DFT results

Compound	Space group	Functional	Remark	Result
Ga4NP3	Amm2	SCAN+rVV10	doubtful: it includes the strain energy of another functional's geometry	ΔE_f -0.32 eV/atom
Zr3Pt3Ge2C	I-4m2	PBEsol0	-	calculated bandgap energy 1.68 eV
Hf₂MoC₃	#164	PBEsol+DMFT	-	calculated bandgap energy 0.00 eV
Sr₄As₂ClBr	#10	rev-vdW-DF2	-	conduction-band effective mass 0.24 mₑ